Calculated properties

With DFT-LDA, we obtain for GaSF (space group P3m1) (at 0.5 GPa) a computed bandgap of 3.11 eV.

With hybrid DFT (HSE06), we obtain for Mg2CdZn2Se5 (space group I-4m2) (+2.4% [100] uniaxial strain) a computed bandgap of 2.49 eV.

With DFT (PBEsol), we obtain for MgBi2O6 (space group P-31m) a computed bandgap of 0.19 eV. In the lab, MgBi2O6 (P42/mnm) shows a band gap of 1.8 eV (approximate, n-type conducting).

Calculations on VSn2Pt2S10 (space group P-3m1) (keeping the VSn2Pt2Se10 lattice) with rev-vdW-DF2 yield a computed bandgap of 0.00 eV.

With DFT (PBEsol), we obtain for Co3Cu7 (space group Cm) (keeping the Rh3Cu7 lattice) a computed bandgap of 0.00 eV.

Calculations on Hg3Cd2S5 (space group R3m) (keeping the Pb3Cd2S5 lattice) with hybrid DFT (HSE06) yield a computed bandgap of 0.67 eV.

Calculations on InB3N2As2 (space group Pmm2) with GW (G₀W₀@r2SCAN) yield a computed bandgap of 0.54 eV.

With hybrid DFT (HSE06), we obtain for Bi4SnS4 (space group C2/m) a computed bandgap of 0.21 eV.

With optB88-vdW, we obtain for C8H6BrN (space group P-1) a computed bandgap of 3.39 eV.

Calculations on WPdNi2Ge2 (space group P4mm) (+3.38% shear strain between [110] and [001]) with hybrid DFT (HSE06) yield a computed bandgap of 0.00 eV.

Calculations on C7H10N2O2 (space group P-1) (at 2 GPa) with HSE06+D3(BJ) yield a computed bandgap of 5.73 eV.

With OFR2, we obtain for quaternary Heusler MnFeCoGa (+1.5% equibiaxial strain in (001)) (remark: doubtful) a computed bandgap of 0.00 eV.